- GaNiFe (No. 216), elements: metals: r²SCAN lowest formation energy of an A_B + B_A antisite defect pair 0.97 eV